DFT results

Within r2SCAN, YHO (R-3m) is found to have a depth of the self-trapped hole's level of 2.53 eV and a hole self-trapping energy of 0.439 eV.
P4O6 (P21/m) was studied in r2SCAN+rVV10, where its depth of the self-trapped hole's level equals 2.31 eV and its hole self-trapping energy equals 0.965 eV.
AlPO4 (No. 82) was studied in r2SCAN, where its depth of the self-trapped hole's level equals 2.28 eV and its hole self-trapping energy equals 0.926 eV.
SnTiO4 (No. 65) was studied in r2SCAN, where its depth of the self-trapped hole's level equals 1.47 eV and its hole self-trapping energy equals 0.316 eV.
Within r2SCAN+rVV10, LiCs2SbCl6 (No. 225) is found to have a depth of the self-trapped hole's level of 1.88 eV and a hole self-trapping energy of 0.80 eV.
ScP3O9 (Cc) was studied in r2SCAN, where its depth of the self-trapped hole's level equals 2.67 eV and its hole self-trapping energy equals 1.08 eV.
Within r2SCAN, Cd2Ti3O8 (C2/m) is found to have a depth of the self-trapped hole's level of 1.32 eV, a hole self-trapping energy of 0.43 eV and a depth of the level of a hole self-trapped on O of 1.32 eV.
Within r2SCAN, delta-AlO3H3 is found to have a depth of the self-trapped hole's level of 3.81 eV and a hole self-trapping energy of 1.357 eV.
alpha-Bi2O5Se (No. 39) was studied in r2SCAN+rVV10, where its depth of the self-trapped hole's level equals 1.19 eV and its hole self-trapping energy equals 0.42 eV.
MoSiO5 (No. 15) was studied in r2SCAN, where its depth of the self-trapped hole's level equals 1.69 eV and its hole self-trapping energy equals 0.72 eV.
Within r2SCAN, Al2Zn3Se6 (No. 146) is found to have a depth of the self-trapped hole's level of 0.55 eV and a hole self-trapping energy of 0.08 eV.
Within r2SCAN, ilmenite-type MgSnO3 (R-3) is found to have a depth of the self-trapped hole's level of 1.81 eV, a hole self-trapping energy of 0.67 eV and a depth of the level of a hole self-trapped on O of 1.81 eV.
HfC2N4 (No. 60) was studied in r2SCAN+rVV10, where its depth of the self-trapped hole's level equals 0.92 eV and its hole self-trapping energy equals 0.29 eV.
Within r2SCAN, Ruddlesden-Popper TiSr2O4 (No. 139) is found to have a depth of the self-trapped hole's level of 1.65 eV and a hole self-trapping energy of 0.532 eV.
Within r2SCAN, Al2Si2O7 (No. 15) is found to have a depth of the self-trapped hole's level of 2.47 eV, a hole self-trapping energy of 0.95 eV and a depth of the level of a hole self-trapped on O of 2.47 eV.
Within r2SCAN, PbTi2O5 (Pmmn) is found to have a depth of the self-trapped hole's level of 1.37 eV and a hole self-trapping energy of 0.49 eV.
Within r2SCAN, KMgP3O9 (P-6c2) is found to have a depth of the self-trapped hole's level of 2.21 eV and a hole self-trapping energy of 0.823 eV.
Ga2SrGe2O8 (No. 14) was studied in r2SCAN, where its depth of the self-trapped hole's level equals 2.20 eV and its hole self-trapping energy equals 0.896 eV.
Within r2SCAN+rVV10, NaBa4Sb3O12 (Im-3m) is found to have a depth of the self-trapped hole's level of 1.46 eV and a hole self-trapping energy of 0.441 eV.
Within r2SCAN, Na2K4Si6O15 (No. 15) is found to have a depth of the self-trapped hole's level of 2.73 eV and a hole self-trapping energy of 1.209 eV.
CeHf7O16 (P1) was studied in r2SCAN, where its depth of the self-trapped hole's level equals 1.65 eV and its hole self-trapping energy equals 0.65 eV.
Ta2Cd2O7 (No. 227) was studied in r2SCAN, where its depth of the self-trapped hole's level equals 1.68 eV and its hole self-trapping energy equals 0.44 eV.
Within r2SCAN, Sr3B2S6 (No. 15) is found to have a depth of the self-trapped hole's level of 0.97 eV and a hole self-trapping energy of 0.27 eV.
Zr3Sr2O8 (No. 12) was studied in r2SCAN, where its depth of the self-trapped hole's level equals 2.15 eV and its hole self-trapping energy equals 0.772 eV.